## hexagonal Y-Rh-In compound YRhIn (P-62m, #189), crystal structure from r2SCAN
HSE06 + Boltzmann transport with a constant mean free path results
remark: the same calculation in r2SCAN missed its lab check; so anisotropic that a polycrystal's value can lie far from the mean
apparent carrier density from the size of the mean Hall coefficient at 295 K: 3.62 ×10²² cm⁻³
Hall mobility at 295 K per nm of mean free path: 0.914 cm²/(V s)

## cubic Rh2P (dirhodium phosphide) (Fm-3m, #225), crystal structure from r2SCAN
PBEsol + Boltzmann transport with a constant mean free path results
remark: the same calculation in r2SCAN missed its lab check
apparent carrier density from the size of the mean Hall coefficient at 295 K: 2.55 ×10²² cm⁻³
Hall mobility at 295 K per nm of mean free path: 2.55 cm²/(V s)

## L12 Au3Cu, crystal structure from r2SCAN
HSE06 + Boltzmann transport with a constant mean free path results
remark: the same calculation in r2SCAN missed its lab check
apparent carrier density from the size of the mean Hall coefficient at 295 K: 8.24 ×10²² cm⁻³
Hall mobility at 295 K per nm of mean free path: 0.702 cm²/(V s)

## hexagonal Hf-Pd-Ga compound HfPdGa (P-62c, #190), crystal structure from r2SCAN
r2SCAN + Boltzmann transport with a constant mean free path results
remark: this method missed its lab check; so anisotropic that a polycrystal's value can lie far from the mean
apparent carrier density from the size of the mean Hall coefficient at 295 K: 0.649 ×10²² cm⁻³

## ScAu (Pm-3m), r2SCAN structure
r2SCAN + Boltzmann transport with a constant mean free path results
remark: this method missed its lab check; the lattice has imaginary phonons at 295 K in one or more functionals
apparent carrier density from the size of the mean Hall coefficient at 295 K: 10.7 ×10²² cm⁻³
Hall mobility at 295 K per nm of mean free path: 0.604 cm²/(V s)

## eta-Sn4Au (Ccce, #68), r2SCAN-relaxed structure, c < a < b
PBEsol + Boltzmann transport with a constant mean free path results
remark: the same calculation in r2SCAN missed its lab check
apparent carrier density from the size of the mean Hall coefficient at 295 K: 13.3 ×10²² cm⁻³
Hall mobility at 295 K per nm of mean free path: 0.353 cm²/(V s)

## KHg2-type Al2Sr, at the r2SCAN equilibrium geometry, lattice constants ordered a < c < b
HSE06 + Boltzmann transport with a constant mean free path results
remark: the same calculation in r2SCAN missed its lab check; so anisotropic that a polycrystal's value can lie far from the mean
apparent carrier density from the size of the mean Hall coefficient at 295 K: 0.564 ×10²² cm⁻³
Hall mobility at 295 K per nm of mean free path: 1.82 cm²/(V s)

## tetragonal strontium palladium arsenide (SrPd2As2) (I4/mmm, #139), crystal structure from r2SCAN
r2SCAN + Boltzmann transport with a constant mean free path results
remark: this method missed its lab check; the bands' parts of the mean Hall coefficient nearly cancel, so unequal scattering could change even its sign
apparent carrier density from the size of the mean Hall coefficient at 295 K: 18.7 ×10²² cm⁻³
Hall mobility at 295 K per nm of mean free path: 0.225 cm²/(V s)